Calculated properties

1. Ca₂Pt₄CuSi₃ in P-4m2, neutral point defect Cu(Pt) (site 3 of 3), supercell of 30 atoms: HISS DOS near E_F (about ±0.4 eV) 0.397 states/eV per atom
2. CoPd2Ge5Sb3 in P1: r2SCAN DOS near E_F (about ±0.4 eV) 0.354 states/eV per atom
3. Sc₅Co₂In₄ in Pbam: HSE06 DOS near E_F (about ±0.4 eV) 0.395 states/eV per atom
4. PtAu in P4/nmm, neutral point defect V(Au), supercell of 36 atoms: PBEsol DOS near E_F (about ±0.4 eV) 0.912 states/eV per atom
5. ScPd₂In₂ in P-3m1: r2SCAN DOS near E_F (about ±0.4 eV) 0.344 states/eV per atom
6. cubic Nb₃Sn, point defect Ga(Sn), 1/8 substitution: HISS DOS near E_F (about ±0.4 eV) 0.895 states/eV per atom
7. PuZn₂ in Fd-3m: HSE06 DOS near E_F (about ±0.4 eV) 0.979 states/eV per atom, electron spin polarization in an energy window around E_F 40.98 %, largest local magnetic moment (spin contribution) 5.247 μ_B
8. Sr₆ZnIn in C2/m, neutral point defect Hᵢ, supercell of 32 atoms: HSE12s (remark: doubtful: the average over energy may be far from the value at the Fermi level itself, and can even change the other way) DOS near E_F (about ±0.4 eV) 0.757 states/eV per atom
9. Mg₅Ag₅Zn₂ in C2/m: PBEsol DOS near E_F (about ±0.4 eV) 0.288 states/eV per atom
10. Y₈P₃S₄ in C2/m: HSE12s DOS near E_F (about ±0.4 eV) 0.320 states/eV per atom
11. Ta2W3S5Se5 in Cm, Te substituting for Se (site 1 of 5), 1 in 15: vdW-DF-cx DOS near E_F (about ±0.4 eV) 0.258 states/eV per atom
12. PdPt3Se8 in R-3: SCAN DOS near E_F (about ±0.4 eV) 0.601 states/eV per atom